r2SCAN+SOC run on Co4N (Pm-3m), +3% biaxial strain in the (111) plane finished: net magnetization = 1.35 μB/atom
AM05 run on CaMnS2O8 (C2/m) finished: net magnetization = 0.42 μB/atom
hybrid DFT (HSE06) run on Au2RuBr6 (R-3) finished: net magnetization = 0.22 μB/atom
DFT (r2SCAN) run on CuCoZnGa (F-43m) finished: net magnetization = 0.36 μB/atom
r2SCAN+rVV10 run on ZrCo2P2 (I4/mmm) finished: net magnetization = 0.26 μB/atom
hybrid DFT (HSE06) run on CaFeRuGe2 (I-4m2) finished: net magnetization = 0.55 μB/atom
DFT (r2SCAN) run on Mn2BiSe (C2/m) finished: net magnetization = 2.25 μB/atom
DFT-LDA run on GdCuMnGe2 (I-4m2) finished: net magnetization = 1.99 μB/atom
rVV10 run on NbMnTe4 (P2/m), on the lattice of IrMnTe4 finished: net magnetization = 0.67 μB/atom
hybrid DFT (HSE06) run on HfMnGe (P-62m) finished: net magnetization = 1.00 μB/atom
DFT-LDA run on CrGa2O4 (P-3m1) finished: net magnetization = 0.49 μB/atom
DFT (PBEsol) run on BaInFeF6 (P3m1) finished: net magnetization = 0.56 μB/atom
HISS run on Ba2LaRuO6 (R-3), (0001)-plane biaxial strain: +0.75% (remark: not the ground state) finished: net magnetization = 0.30 μB/atom
LDA+U run on MnPd2PtO6 (Cmmm) finished: net magnetization = 0.47 μB/atom
r2SCAN-L run on Ca3Mn2O5 (Immm) finished: net magnetization = 0.66 μB/atom
vdW-DF-C09 run on Mo3Mn3Ir3Si2Ge (Imm2) finished: net magnetization = 0.55 μB/atom
AM05 run on RhCo2Al3 (P4/mmm) finished: net magnetization = 0.00 μB/atom
r2SCAN+rVV10 run on ScMnFe4 (F-43m) finished: net magnetization = 2.14 μB/atom
DFT (r2SCAN) run on LiFeO3 (R-3) finished: net magnetization = 0.00 μB/atom
BEEF-vdW run on ZrTiPbO2 (Cmcm) finished: net magnetization = 0.22 μB/atom
DFT-LDA run on TaTiFe4 (F-43m) finished: net magnetization = 0.84 μB/atom
HISS run on D022 VPd3 finished: net magnetization = 0.68 μB/atom
DFT (r2SCAN) run on TiCo2Al2 (I4/mmm), under 2 GPa pressure finished: net magnetization = 0.82 μB/atom
rVV10 run on V3ZrS5Te3 (P3m1), fixed Hf3ZrS5Te3 cell finished: net magnetization = 0.29 μB/atom
hybrid DFT (HSE06) run on TiFeNiAl (F-43m), (001)-plane biaxial strain: +1.5% (remark: doubtful) finished: net magnetization = 0.25 μB/atom
DFT-LDA run on MnPd5 (Cmmm) finished: net magnetization = 0.81 μB/atom
PBEsol+SOC run on Zr5Cr (Cmmm) finished: net magnetization = 0.26 μB/atom
DFT (PBEsol) run on Mn3Pt (Pm-3m), +3% biaxial strain in the (110) plane (remark: doubtful) finished: net magnetization = 0.31 μB/atom
DFT (PBEsol) run on CoPd5 (P-62m), (10-10)-plane biaxial strain: +2.25% finished: net magnetization = 0.65 μB/atom
DFT (PBEsol) run on NdInOSe2 (P4/nmm), under 3 GPa pressure finished: net magnetization = 0.57 μB/atom
PBEsol+SOC run on DyPtSi3 (I4mm) finished: net magnetization = 0.90 μB/atom
DFT (r2SCAN) run on Cu2Sb-type MnAlGe (P4/nmm), +1% uniaxial strain along [001] finished: net magnetization = 0.79 μB/atom [lab value: unstrained MnAlGe (Cu2Sb type, P4/nmm): saturation moment per atom 0.567 μB (spontaneous moment)]